The (11-20) surface of CsRb4I5 [R-3m] (10.4 Å film) was studied in PET-OMat-S (machine-learned potential), where its surface energy per unit area equals 0.14 J/m². Within PBEsol, tetragonal YScGa(100) surface [No. 129] (10.6 Å slab) is found to have an electronic density of states near the Fermi level (within about 0.2 eV) of 1.758 states/eV per atom. Within r2SCAN, IrRhIn2 [Fm-3m] is found to have an electronic density of states near the Fermi level (within about 0.2 eV) of 0.543 states/eV per atom and a ⟨v$_F$⟩ of 4.103 10⁵ m/s. The point defect Sc$_{Zr}^{×}$ in tetragonal ScZrSi [No. 129] (24-atom cell, chemical potentials of the pure elements) was studied in HSE06 (remark: doubtful: it includes the strain energy of another functional's geometry), where its ΔE$_f$ equals 0.04 eV. Within r2SCAN+rVV10, monoclinic Fe$_2$Ir(001) surface [No. 12] (17.5 Å slab) is found to have an electronic density of states near the Fermi level (within about 0.2 eV) of 0.704 states/eV per atom, an electron spin polarization in an energy window around E$_F$ of -29.03 % and a largest on-site spin moment of 3.233 Bohr magnetons. Within HSE06, the point defect Ca$_{Zn}$ in hexagonal zinc telluride (ZnTe) [No. 181] (1/12 substitution) is found to have a computed largest energy gap near the Fermi level of 1.351 eV and a computed E$_{LUMO}$ − E$_{HOMO}$ of 1.351 eV. Measurements on undoped ZnTe (F-43m) find a band gap of 2.3 eV (300 K). Within PBEsol, monoclinic Y$_2$SnTe$_4$(001) surface [No. 12] (6.8 Å slab) (remark: doubtful) is found to have an electron work function of 5.35 eV. Within r2SCAN+rVV10, the (110) surface of Fr2Ni3S4 [Fmmm] (7.6 Å film) is found to have a net magnetization of 0.15 μB/atom. Within BEEF-vdW, the point defect C$_{Si}^{×}$ in trigonal V$_{10}$Si$_6$C [No. 162] (34-atom cell, chemical potentials of the pure elements) (remark: doubtful: it includes the strain energy of another functional's geometry) is found to have a ΔE$_f$ of 1.92 eV. tetragonal AuSeO$_4$ [No. 82] was studied in PBEsol, where its computed electronic band gap equals 0.00 eV. C substituting for N (site 3 of 5) in YSc7N8 [P4/mmm] (12.5% C) was studied in r2SCAN, where its length of lattice vector a equals 3.235 Å, its cell length c equals 18.41 Å, its avg. dopant–NN distance (6 neighbors) equals 2.335 Å and its volumetric strain based on volume per atom equals 1.722 %. Within revM06, a neutral Zn interstitial in ZnO [Pbca] (32-atom cell) is found to have a computed largest energy gap near the Fermi level of 3.079 eV and a computed E$_{LUMO}$ − E$_{HOMO}$ of 3.079 eV. In experiments on undoped ZnO (P63mc), the band gap is 3.2 eV (bulk).